Within GGA-PBEsol, BaSrAsI (space group R3m) ((11$\bar{2}$0) in-plane biaxial strain of +0.8%) (remark: without LO-TO splitting) is found to have a top optical phonon of 146 cm-1.
SrCaAuBi (space group F$\bar{4}$3m) was studied in MACE-MPA-0 (machine-learned potential) (remark: without LO-TO splitting), where its top optical phonon equals 137 cm-1.
Within GGA-PBEsol, ordered MnS$_{0.8}$Se$_{0.2}$ (space group Cm) (at the lattice parameters of Cd$_5$S$_4$Se) (remark: without LO-TO splitting) is found to have a top optical phonon of 250 cm-1.
SrCu$_2$Zn (space group R$\bar{3}$m) was studied in vdW-DF-cx (remark: without LO-TO splitting), where its top optical phonon equals 223 cm-1.
CuAl2-type In2Cu (space group I4/mcm) (+4.5% shear strain between [001] and [100]) was studied in MACE-MPA-0 (machine-learned potential) (remark: without LO-TO splitting), where its top optical phonon equals 154 cm-1.
Within r²SCAN, ordered SnZnS$_{1.5}$Se$_{0.5}$ (space group P3m1) (remark: without LO-TO splitting) is found to have a top optical phonon of 311 cm-1.
Within PET-MAD-S 1.6 (machine-learned potential), Na$_3$Ba$_2$CaP$_2$As (space group Amm2) (remark: without LO-TO splitting) is found to have a top optical phonon of 230 cm-1.
Within GGA-PBEsol, Sc$_3$As$_2$S (space group P$\bar{3}$m1) ((0001) plane strained biaxially by +3.6%, remaining dimensions unchanged) (remark: without LO-TO splitting) is found to have a top optical phonon of 264 cm-1.